formula, symmetry, case, functional, remark, result
NaCdIrH6, F-43m, on the lattice of NaMgIrH6, RS-DDH, -, computed direct band gap 5.670 eV
CaMgPH, R-3m, -, HSE03, without LO-TO splitting, ω_max(Γ) 1168 cm-1
Fr2CdH4, I4/mmm, shear strain of +3.6% between the [001] and [110] directions, HISS, -, computed direct band gap 2.923 eV; strain energy 0.550 meV/atom; tangential stress 0.234 GPa
V2ZnN, R-3m, -, HSE12s, -, density of states N(E) averaged over approximately EF ± 0.2 eV 0.441 states/eV per atom; average vF 4.196 10⁵ m/s
Tl3VSe4, I-43m, -, LDA, -, cell volume per atom 26.6 Å3/atom
Na2NiZnO4, P2/m, [100] axis strained uniaxially by +1.2%, r2SCAN, -, a 5.317 Å; b-axis length 2.925 Å; unit cell dimension c 5.508 Å; crystal density 4.806 g/cm^3; average nearest-neighbor distance 2.038 Å; minimum first-shell distance around Ni 1.919 Å
TaVCo2Sb2, P-4m2, -, PBEsol, -, net magnetization 0.33 μ_B/atom
TiTe4, P4/mcc, -, PET-OMAD-S (machine-learned potential), -, bulk modulus 35 GPa